First-principles data

Task: estimate the hybrid DFT (HSE06) result for Pb3ZnS4 (P4/mmm).
Answer: formation energy -0.51 eV atom⁻¹

Q: What does DFT (PBEsol) give for the calcium silver copper silicide CaAgCuSi$_{2}$ (I-4m2)?
A: The lowest zone-centre optic mode frequency (negative when imaginary) is 105.8 cm^-1.

Q: What does PET-OMAD-S (machine-learned potential) give for Lu$_{2}$SSe$_{2}$ (Immm)?
A: The volume per atom is 25.5 Å³/atom.

Q: What does MACE-MPA-0 (machine-learned potential) give for the zirconium niobium carbide ZrNb$_{2}$C$_{2}$ (Immm) (remark: without LO-TO splitting)?
A: The highest-frequency Γ mode without LO–TO splitting is 628 cm^-1.

Q: What does HSEsol give for the yttrium carbide YC$_{6}$ (R-3m)?
A: The calculated band gap is 0.00 eV.

Task: estimate the hybrid DFT (HSE06) result for the Ba-La-Ga compound BaLa$_{2}$Ga$_{3}$ (P4/mmm).
Answer: formation energy -0.52 eV atom⁻¹

Q: What does HSEsol give for Hg$_{3}$BeS$_{2}$Te$_{2}$ (R3m)?
A: The calculated band gap is 0.00 eV.

Task: estimate the vdW-DF3-opt1 result for the Hf-Ir-Cu compound HfIrCu (Cmcm) ((010) in-plane biaxial strain of +1.6%).
Answer: electronic density of states near the Fermi level (within about 0.2 eV) 0.567 states/eV per atom, strain energy E$_{s}$ 5.966 meV per atom and average in-plane normal stress (+ tensile, − compressive) 4.195 GPa

Q: What does DFT (r2SCAN) give for BiGa$_{2}$SbO$_{8}$ (Immm)?
A: The directionally averaged hole effective mass (harmonic mean) is 1.367 m₀.

Task: estimate the PBEsol+DMFT result for VTaSi$_{2}$P$_{2}$ (P4mm).
Answer: largest long-lived d-shell local moment in the paramagnetic state 0.059 Bohr magnetons, largest instantaneous d-shell magnetic moment 1.784 Bohr magnetons and quasi-particle mass in units of the bare band mass 1.098

Q: What does MS0 give for the Ti-Rh-Cu-Al compound TiRhCu$_{2}$Al$_{8}$ (P422)?
A: The electronic density of states near the Fermi level (within about 0.4 eV) is 0.449 states/eV per atom.

Task: estimate the DFT-LDA result for the lithium silver sulfide LiAgS (F-43m).
Answer: volume per atom 16.6 Å³/atom